Compound; Case; Method; Remark; Result
hydrogenated amorphous Si network (H12Si108) in which 10% of the atoms are H; reaction Si-H + CH3OH → Si-OCH3 + H2 of one molecule with one Si-H bond, mean of representative bonds, n = 3; PBE0-D3(BJ) on r2SCAN+rVV10 geometries; "barely checked against measurements; a learned potential made the glass; some cells of the glass have a lower form; probably about 0.2 eV too low, to judge by coupled cluster on molecules"; TS energy (relative to the isolated molecule and bare glass) 1.98 eV
amorphous MgSiO3; reaction Si-O + HBr → Si-Br + H-O of one molecule with one Si-O bond, at one 1.64 Å bond picked for a low transition state, with the attacked Si bonded to 4 O, and the leaving O to 1 Si and 2 Mg at angles of 116° and 134° to the bond; rev-vdW-DF2 on r2SCAN+rVV10 geometries; "barely checked against measurements; a learned potential made the glass; other bonds change too; probably about 0.2 eV too low, to judge by coupled cluster on molecules; the search is unsure in glasses with a metal; the highest of 2 saddles; a higher saddle may lie on the way"; TS energy (relative to the isolated molecule and bare glass) 1.21 eV
Nb2O5 in the amorphous state; reaction Nb-O + CH3OH → Nb-OCH3 + H-O of one molecule with one Nb-O bond, for one representative 2.15 Å Nb–O bond, attacked Nb coordinated by 6 O, leaving O by 3 Nb, at 118° and 131° to the breaking bond; rev-vdW-DF2 on r2SCAN+rVV10 geometries; "barely checked against measurements; a learned potential made the glass; other bonds change too; probably about 0.2 eV too low, to judge by coupled cluster on molecules; the search is unsure in glasses with a metal; the attacked bond doesn't fully break"; TS energy (relative to the isolated molecule and bare glass) 1.93 eV
LaAlO3 in the amorphous state; reaction Al-O + NH3 → Al-NH2 + H-O of one molecule with one Al-O bond, lowest value found among bonds of this type; r2SCAN on r2SCAN+rVV10 geometries; "barely checked against measurements; a learned potential made the glass; probably about 0.2 eV too low, to judge by coupled cluster on molecules; the search is unsure in glasses with a metal"; TS energy (relative to the isolated molecule and bare glass) 0.26 eV
glassy SiO_x at x = 1.75 (Si40O70 structural model); reaction Si-O + H2 → Si-H + H-O of one molecule with one Si-O bond, site selected as typical, Si–O distance 1.61 Å, first shell of 4 O for the attacked Si and 2 Si for the leaving O, Si–O–Si = 123°; r2SCAN on r2SCAN+rVV10 geometries; "barely checked against measurements; the glass is a bond-switching model; probably about 0.2 eV too low, to judge by coupled cluster on molecules; the highest of 2 saddles"; "TS energy (relative to the isolated molecule and bare glass) 2.85 eV; activation energy Ea from the lowest-energy pre-reaction state at the bond 2.86 eV"
La2Si2O7 in the amorphous state; reaction Si-O + HF → Si-F + H-O of one molecule with one Si-O bond, lowest value found among bonds of this type; PBE0-D3(BJ) on r2SCAN+rVV10 geometries; "barely checked against measurements; a learned potential made the glass; probably about 0.2 eV too low, to judge by coupled cluster on molecules; the search is unsure in glasses with a metal; the molecule may have easier ways to react; the attacked bond doesn't fully break"; TS energy (relative to the isolated molecule and bare glass) -0.45 eV
porous methylated silica glass (SiCOH) containing two CH3 groups per three Si (modeled by Si27C18O45H54); reaction Si-CH3 + CH3OH → Si-OCH3 + CH4 of one molecule with one Si-CH3 bond, attack at the Si of one SiO3C1 unit, 1.83 Å bond taken as typical, leaving C attached to 3 H and 1 Si at 110°, 110° and 112° to this bond; rev-vdW-DF2 on r2SCAN+rVV10 geometries; "barely checked against measurements; the glass is a bond-switching model; probably about 0.2 eV too low, to judge by coupled cluster on molecules"; "TS energy (relative to the isolated molecule and bare glass) 1.57 eV; activation energy Ea from the lowest-energy pre-reaction state at the bond 2.04 eV"
glassy phosphosilicate network of composition Si32P4O74 with 0.125 P atoms per Si; reaction Si-O + H2S → Si-SH + H-O of one molecule with one Si-O bond, attack on Si bonded to 4 O, cleaving one 1.63 Å bond to O that bridges 2 Si at 137°, site chosen for low product energy; rev-vdW-DF2 on r2SCAN+rVV10 geometries; "barely checked against measurements; the glass is a bond-switching model; probably about 0.2 eV too low, to judge by coupled cluster on molecules"; "TS energy (relative to the isolated molecule and bare glass) 2.61 eV; activation energy Ea from the lowest-energy pre-reaction state at the bond 3.03 eV"
ZnSnO3 in the amorphous state; reaction Zn-O + H2O → Zn-OH + H-O of one molecule with one Zn-O bond, one reaction site selected for a low transition state, bond length 2.01 Å, 4 O on the attacked Zn, 2 Sn and 1 Zn on the leaving O, angles to that bond at O of 98° and 132°; rev-vdW-DF2 on r2SCAN+rVV10 geometries; "barely checked against measurements; a learned potential made the glass; other bonds change too; probably about 0.2 eV too low, to judge by coupled cluster on molecules; the search is unsure in glasses with a metal; includes a lasting rearrangement of the glass"; TS energy (relative to the isolated molecule and bare glass) 0.35 eV
α-cristobalite SiO2(101) with 4.9 single silanols per nm²; etch step (*O)SiF(CH3)2 + HF(g) + NH3(g) → *OH + NH3(g) + SiF2(CH3)2(g) (HF breaking the last Si-O back bond, with NH3 as the proton's relay), 1.63 nm² cell; rev-vdW-DF2//r2SCAN+rVV10; "r2SCAN+rVV10 missed its lab check on barriers; a barrierless path may exist; a higher saddle may lie on the way"; "E(TS) − E(separated reactants) -0.77 eV; transition-state energy relative to the adsorbed products 0.36 eV"